TiO₂ (anatase, 16 f.u.) with Ti partially replaced by 3 Sb and 1 Li, relaxed to zero stress, lowest-energy configuration sampled | r2SCAN+rVV10 (remark: this method missed its lab check; the rutile cell can't hold a distortion that may lower it; these methods wrongly put other TiO2 phases below rutile) | relative phase energy E − E(rutile): 78.2 meV per formula unit
anatase TiO2 with 1 Zn for Ti and 1 interstitial Zn in 16 formula units, lowest arrangement found, stress-free | LDA (remark: the same calculation in r2SCAN+rVV10 missed its lab check; the rutile cell can't hold a distortion that may lower it; these methods wrongly put other TiO2 phases below rutile) | relative phase energy E − E(rutile): -15.1 meV per formula unit
α-PbO2-type TiO2 with 1 Ga for Ti and 1 Cl for O in 16 formula units, lowest arrangement found, stress-free | LDA (remark: the same calculation in r2SCAN+rVV10 missed its lab check; the rutile cell can't hold a distortion that may lower it; these methods wrongly put other TiO2 phases below rutile; the α-PbO2-type cell's phonons weren't tested) | relative phase energy E − E(rutile): -10.6 meV per formula unit